Computed values

Within DFT (PBEsol), Sr on the Ba site (SrBa) in Ba3Au4Al4 [I-42m] (site fraction 1/9) is found to have a mean density of states in a window of roughly ±0.4 eV centred on E_F of 0.631 states/eV per atom. Within hybrid DFT (HSE06), Au substituting for Ru in CaRu2Zn2B [P4/mmm] (1 in 8) is found to have a mean density of states in a window of roughly ±0.4 eV centred on E_F of 0.286 states/eV per atom. The (100) surface of RbCuCl3 [I4/mmm] (film thickness 6.8 Å) was studied in DFT (r2SCAN), where its mean NN distance equals 2.427 Å, its slab thickness d between the centres of the outermost atoms equals 6.486 Å and its minimum atomic pair distance r_min equals 2.151 Å. Within DFT (r2SCAN), LaNi6Cu6 [C2/m] is found to have a lattice parameter a of 9.578 Å, a lattice constant b of 8.341 Å and a lattice constant c of 4.721 Å. Within DFT (r2SCAN), a neutral Ni vacancy in NiCu6Zn [P4/mmm] (32-atom cell) is found to have a mean density of states in a window of roughly ±0.4 eV centred on E_F of 0.363 states/eV per atom. Ca on the Rb site (CaRb) in RbGaCr2O8 [C2/m] (site fraction 1/4) was studied in DFT (r2SCAN), where its M_tot per cell equals 1 μB and its maximum site-projected spin moment equals 0.370 μB. A neutral H interstitial (H_i) in La4Ag2O [I4/mmm] (supercell of 35 atoms) was studied in DFT (PBEsol), where its mean density of states in a window of roughly ±0.4 eV centred on E_F equals 0.853 states/eV per atom. In2BiSbO4 [P2/m] was studied in SCAN (remark: doubtful: it includes the strain energy of another functional's geometry), where its alloy formation enthalpy from the R-3m parent compounds InBiO2 and InSbO2 equals -0.626 meV/atom. Within HISS, Ba on the Sr site (BaSr) in SrO2 [Cmcm] (25% Ba-doped) is found to have a calculated maximum bandgap in the neighbourhood of the Fermi energy of 5.220 eV and a calculated highest occupied to lowest unoccupied eigenvalue gap of 5.220 eV. Within BEEF-vdW, Si on the As site (SiAs) (site 1 of 3) in ordered MoAs0.75P0.25 [Pm] (site fraction 1/12) is found to have a mean density of states in a window of roughly ±0.4 eV centred on E_F of 0.621 states/eV per atom. A neutral Cu-on-Ga antisite in MnCu2Ga [P4/mmm] (32-atom cell) was studied in DFT (r2SCAN), where its mean outward NN displacement Δr around the defect equals -0.025 Å and its max. displacement of host atoms equals 0.028 Å. W on the Mo site (WMo) (8-fold site) in a sheet of MoSTe (site fraction 1/12) was studied in r2SCAN+rVV10, where its ΔE_sub equals 0.50 eV. The (001) surface of Ta2Pd4Au3 [C2/m] (film thickness 16.3 Å) was studied in hybrid DFT (HSE06), where its calculated bandgap equals 0.00 eV. Within MACE-MPA-0 (machine-learned potential), Se on the S site (SeS) in CsYbS2 [P6_3/mmc] (site fraction 1/16) is found to have a ΔE_sub of -0.01 eV. Within EAM (force field), MoWPd2Pt2 [Pmm2] is found to have a mean atomic volume of 15.8 Å^3/atom. The (010) surface of BeZnTe2 [Pna2_1] (film thickness 8.2 Å) was studied in rSCAN, where its electron affinity (EA) equals 3.11 eV. A neutral N interstitial (N_i) in Pt2Pd5Al [Pbam] (supercell of 32 atoms) was studied in DFT (r2SCAN), where its max. displacement of host atoms equals 0.380 Å. Within DFT (PBEsol), S on the O site (SO) (site 1 of 2) in Ba2CaRuO6 [I4/m] (16.7% S-doped) (remark: not the ground state) is found to have a lattice parameter a of 5.914 Å, a lattice constant c of 9.390 Å, a mean dopant–nearest-neighbour distance of 2.345 Å and a per-atom volume change ΔV/V_0 of 15.69 %. Ga on the Ti site (GaTi) in A15 Ti3Ir (site fraction 1/24) was studied in vdW-DF3-opt2, where its mean density of states in a window of roughly ±0.4 eV centred on E_F equals 1.274 states/eV per atom. Within hybrid DFT (HSE06), Ge on the Pb site (GePb) (site 1 of 3) in MgPb3Sn2S6 [P3m1] (site fraction 1/9) (remark: doubtful: it includes the strain energy of another functional's geometry) is found to have a ΔE_sub of 0.74 eV. Ti on the Y site (TiY) (3-fold site) in Y3InN2 [P6_3/mmc] (site fraction 1/18) was studied in DFT (PBEsol), where its mean density of states in a window of roughly ±0.4 eV centred on E_F equals 0.397 states/eV per atom. Hf4Ti4C5 [R3m] was studied in DFT (r2SCAN), where its lattice parameter a equals 6.349 Å and its lattice constant c equals 15.49 Å. Within hybrid DFT (HSE06), the (100) surface of Ca2Pd2Bi [C2/c] (film thickness 9.7 Å) is found to have a calculated smallest direct gap of 0.721 eV. Within r2SCAN+D3(BJ), W on the Ti site (WTi) (site 1 of 3) in NbTi5C6 [P-3m1] (site fraction 1/20) is found to have a mean density of states in a window of roughly ±0.4 eV centred on E_F of 0.239 states/eV per atom.